r2SCAN on r2SCAN+rVV10 geometries run on hydroxylated bixbyite In2O3(111), with 3.4 bridging OH per nm², S atom (in C2H5S; bonded to C, and to In of the surface; accepting 2 H bonds from O) of reacted EtSH (split into C2H5S (on In) and H (on O)), coverage 0.56 per nm² (remark: other products may be lower) finished: ground-state QTAIM charge of S = -0.55 e, Bader charge of S with the core hole (hole charge included) = -0.30 e, increase in the adsorbate's Bader electron population with the core hole (an overestimate of the charge transfer) = 0.35
r2SCAN+rVV10 run on ZnO, layered hexagonal, buckling suppressed by constraint, Be dopant on 33.3% of cation sites, σ = 0, single SQS configuration, Zn32Be16O48 finished: crystal volume per cation-sublattice site = 20.10 Å^3, c/a = 1.488
harmonic transition-state theory on rev-vdW-DF2 run on elementary step HN(CH3)2* → N(CH3)2* + H* at the Al/Co-terminated (110) surface of CoAl (remark: this method missed its lab check on barriers) finished: decadic logarithm of the forward rate coefficient in s⁻¹ at 200 °C = 5.0, decadic logarithm of the forward rate coefficient in s⁻¹ at 300 °C = 6.5, decadic logarithm of the forward rate coefficient in s⁻¹ at 400 °C = 7.5, lg(k_rev/s⁻¹) at 300 °C, site-normalised, unit coverages = 2.0, log10 of the probability of reaction per surface impingement from the gas at 300 °C = -2.0
HSE06 run on wurtzite ZnO (P6_3mc), V_Zn center, spin magnetic moments of 3 and 2 μB in charge states +1 and 0, respectively finished: (+/0) donor level above the valence band = 0.35 eV, (+/0) donor level below the conduction band = 2.20 eV
optB86b-vdW on r2SCAN geometries run on tetragonal Ta4N3 (I4/mmm), tantalum vacancy hopping, ordered alloy, self-diffusion of a constituent element (remark: not checked against measurements; activation energies built on it missed their lab check) finished: migration energy in the (001) plane = 3.46 eV, upper bound on the 3D migration barrier = 4.88 eV
RPBE run on the Mo vacancy on Al-terminated A15 Mo3Al(210), ideal cut, lowest-energy termination (remark: the same calculation in r2SCAN missed its lab check on pure metals' adatoms; a lower path may exist; this ideal face wouldn't be stable in equilibrium) finished: migration barrier parallel to [001] = 1.96 eV, migration energy barrier transverse to [001] = 4.29 eV
HSE06 run on sinoite (Si2N2O), V_Si center, spin magnetic moments of 1 and 0 μB in charge states -3 and -4, respectively (remark: an unsure charge correction) finished: ΔQ (-3/-4) = 1.68 amu^½ Å, maximum atomic displacement between charge states -3 and -4 = 0.24 Å
HSE06 run on tetragonal Hg2Mg (I4/mmm), cell and coordinates from the r²SCAN meta-GGA finished: product of bulk resistivity and electron mean free path for current along a, with constant mean free path = 11.4 ×10⁻¹⁶ Ω m², product of bulk resistivity and electron mean free path for current along c, with constant mean free path = 17.1 ×10⁻¹⁶ Ω m², product of bulk resistivity and electron mean free path ρ0λ (constant λ, conductivity averaged over directions) = 12.8 ×10⁻¹⁶ Ω m²
PBEsol run on polar orthorhombic (Pca21) ZrO2 with Y on 6.25% of the cation sites and compensating vacancies on 1.56% of the O sites, clamped to the polar phase's (111) plane at +1% biaxial strain, in its own lowest orientation, one quasi-random Zr30Y2O63 cell (remark: not checked against measurements) finished: pseudocubic short-axis length = 5.086 Å, second-longest pseudocubic lattice parameter = 5.119 Å, long-axis lattice parameter of the pseudocubic cell = 5.282 Å
harmonic transition-state theory on RPBE//rev-vdW-DF2 run on surface reaction MoOCl2(a) → MoOCl(a) + Cl(a) on the Si termination of hexagonal MoSi2(10-11) finished: decadic logarithm of the forward rate coefficient in s⁻¹ at 200 °C = 4.2, decadic logarithm of the forward rate coefficient in s⁻¹ at 300 °C = 5.7, decadic logarithm of the forward rate coefficient in s⁻¹ at 400 °C = 6.8, lg(k_rev/s⁻¹) at 300 °C, site-normalised, unit coverages = 7.3
DD-r2SCAN run on beta-Si3N4, C_Si center, most favourable atomic arrangement for each defect charge (remark: not checked against measurements) finished: relaxation volume of the defect with charge 0 = -11.1 Å^3, rate of change of formation energy with (001) in-plane biaxial tensile strain at charge 0 = 289 meV/%, rate of change of the formation energy with uniaxial-stress tensile strain along [100], q = 0, lowest value over orientations = 66 meV/%, strain derivative of the defect formation energy for uniaxial stress along [100] (tensile strain positive), charge state 0, maximum over defect orientations = 96 meV/%
PBEsol on HSE06 geometries run on diamond (C), (O_C + V_C) complex, charge -2, spin 1, about Cs symmetry, nucleus: C with 3 C at 1.49 to 1.50 Å, 2.69 Å from the atom with the most spin, mean of 2 alike finished: ¹³C isotropic hyperfine parameter a_iso = 116 MHz, ¹³C anisotropic hyperfine parameter b (A∥ = a + 2b) = 24.5 MHz, Voronoi atomic spin population ρ = 0.469 electrons
RPBE//rev-vdW-DF2 run on the reaction SiBrI2* → SiBrI* + I* on Si-terminated C49-TiSi2(021) (axes a < c < b) (remark: the surface itself rearranges; an adsorbate has partly split; further bonds break past the saddle) finished: reaction barrier measured from the adsorbed reactant = 0.10 eV
HSE06+rVV10 on r2SCAN+rVV10 geometries run on one Re atom on a free-standing trigonal-prismatic (1H) WS2 monolayer lacking one S atom in the upper face and the S atom directly beneath it (remark: the same calculation in r2SCAN+rVV10 missed its lab check; a second code binds it more weakly) finished: binding energy at the most stable site, relative to the free atom (positive = bound) = 4.27 eV, energy at the penetration transition state, referenced to the free atom = -1.25 eV
transition-state theory on r2SCAN+rVV10 run on hydrogenated a-SiCN containing 21 atom % H (Si46N32C26H28 supercell), reaction Si-C + NH3 → Si-NH2 + H-C of one molecule with one Si-C bond, for one representative 1.9 Å Si–C bond, attacked Si coordinated by 2 N and 2 C, leaving C by 2 H and 2 Si, at 107°, 110° and 112° to the breaking bond (remark: not checked against measurements; the glass is a bond-switching model; other bonds change too; this glass's gap and easiest reactions may be those of defects; may be several orders of magnitude too high; the highest of 2 saddles; includes the molecule's move from another atom, where it may react more easily; a higher saddle may lie on the way; no tunnelling or back reaction) finished: log₁₀ k (k in s⁻¹, from the reactant complex, 25 °C) = 1.2
r2SCAN+rVV10 run on Hf0.5Zr0.5O2:Ba (Pca2₁, 3.12% cation-site substitution, 1.56% of O sites vacant for charge balance), (111) film, εxx = εyy = -1%, single SQS cell (Zr16Hf15BaO63) finished: average transverse effective charge Z*T of Ba = 2.87 e, average transverse effective charge Z*T of Hf = 5.24 e, average transverse effective charge Z*T of Zr = 5.31 e, average transverse effective charge Z*T of O = -2.64 e
r2SCAN+rVV10 run on clean GaAs(001)-β2(2×4), reaction Al(CH3)3(g) → Al(CH3)2* + CH3* (dissociative adsorption; Al(CH3)2 goes to the As atom and CH3 to the Ga atom) at a threefold atom at the trench's edge and the dimer atom that it bears (bare Ga and bare As), 2.55 nm² slab cell (remark: this method missed its lab check on barriers; no saddle was found; the barrier from the intact adsorbed state is unknown) finished: E_act, measured from the start of the reaction coordinate = 0.00 eV
transition-state theory on HSE06-D3(BJ)//r2SCAN+rVV10 run on 2×1 reconstruction of the Si0.5Ge0.5 (100) surface terminated with one chlorine per dimerized atom, Ge2H6 adsorbed, A = 1.22 nm², P = 10 Pa (remark: not checked against measurements; a lower, reacted state exists; one random arrangement of the alloy) finished: log10 θeq of the intact molecule at 250 °C, neglecting reactions = -8.9
ωB97M-V//ωB97X-D3(BJ) run on the gas-phase dissociative electron attachment e⁻ + RuCpEt → RuEt + Cp⁻ (remark: not checked against measurements; a species has a lower, rearranged form) finished: minimum energy thermochemically required for the reaction at 0 K = 2.44 eV
ωB97M-V//ωB97X-D3(BJ) run on ion-pair production in the gas phase (e + WBr2 → WBr⁺ + Br⁻ + e) (remark: not checked against measurements) finished: minimum energy thermochemically required for the reaction at 0 K = 8.42 eV
r2SCAN run on bcc Mo(110) / about 7 Å of melt-quenched MoO2 / bcc W(110) junction, the lowest in energy of 3 small samples, listed from the bottom up, strained by up to 0.3%, close-packed rows parallel (remark: this method missed its lab check; a learned potential made the glass; the film has reacted with the leads) finished: lowest unrelaxed work of separation among the cuts = 2.45 J m⁻², W_sep (relaxed) at the weakest rigid cut = 1.20 J m⁻², rigid W_sep of the interface between lower Mo and MoO2 = 6.36 J m⁻², unrelaxed work of separation of the MoO2/upper W interface = 9.38 J m⁻²
rev-vdW-DF2 run on RhCl(CO)2* + B* → Rh(CO)2* + BCl* on Rh(111) (remark: this method missed its lab check) finished: activation energy relative to the separately adsorbed reactants = 0.40 eV
r2SCAN+rVV10//rev-vdW-DF2 run on BOCH(CH2N(CH3)2)(CH3) on Cu(111) (remark: the same calculation in rev-vdW-DF2 missed its lab check) finished: formation energy, gas references BH3, H2O, CH4, NH3 and H2 = 2.75 eV
PBE0-D3(BJ) run on gaseous LaCp3(py), py: pyridine finished: μ = 6.03 D, highest occupied molecular orbital eigenvalue, ε_HOMO = -5.55 eV, theoretical ε_LUMO − ε_HOMO = 3.67 eV, ZPE correction to the electronic energy = 896.2 kJ mol⁻¹, standard entropy S° at 298 K = 620 J/(mol K), strongest IR band position (harmonic) = 775 cm^-1